Computed values

Sn₃Ge₃Si₂ (space group No. 25), ε = +2% along [010], all other strain components zero by PBEsol -> calculated bandgap 0.00 eV
FePS3 (space group C2/m) by r2SCAN (remark: not the ground state) -> calculated bandgap 0.86 eV
GeSb₂STe₃, nanosheet, uniaxial ΔL/L0 = +3% along the in-plane direction orthogonal to a shortest lattice vector by PBEsol -> calculated bandgap 0.29 eV
NiAl3 (space group Cmmm) by AM05 -> calculated bandgap 0.00 eV [experiment: NiAl3 (Pnma): band gap 0 eV (metallic, no gap)]
Sc₂Ge₂Te₅ (space group No. 164), +2.4% [112̄0] uniaxial strain by rev-vdW-DF2 -> calculated bandgap 0.62 eV
TaMoC₂ (space group No. 123) by LDA -> calculated bandgap 0.00 eV
Sc3In2Al3N8 (space group Cm), Cm order with 67% unlike pairs by HSEsol -> calculated bandgap 2.85 eV
ZrPtS₄ (space group No. 12), -1.5% biaxial strain parallel to (100) by optB88-vdW -> calculated bandgap 0.43 eV
α-bismuth, -1.5% biaxial strain parallel to (0001) by r2SCAN -> calculated bandgap 0.00 eV [experiment: unstrained Bi (R-3m): smallest direct gap 0.01 eV (semimetal, gap at L point, approximate)]
zinc-blende ZnS (space group F-43m) by GW (G₀W₀@PBE) -> calculated bandgap 3.15 eV [experiment: band gap 3.6 eV (sphalerite, at Γ)]
NbMoRuCo (space group No. 47), +1.2% biaxial strain parallel to (001) by PBEsol -> calculated bandgap 0.00 eV
Mg₂ZnO₃ (space group No. 12) by PBEsol -> calculated bandgap 2.67 eV
rock salt barium sulfide (space group No. 225) by GW (G₀W₀@LDA) -> calculated bandgap 3.50 eV [experiment: band gap 4.0 eV]
TaNi2 (space group I4/mmm) by r2SCAN -> calculated bandgap 0.00 eV
zinc germanium nitride (ZnGeN₂) (space group No. 166) by GW (G₀W₀@PBE) -> calculated bandgap 1.60 eV [experiment: ZnGeN2 (Pna21): band gap 3.4 eV (photoluminescence)]
K₂Zn₃P₂Br₂ (space group No. 46), +1.5% shear, axes [001] and [100] by RPBE -> calculated bandgap 2.45 eV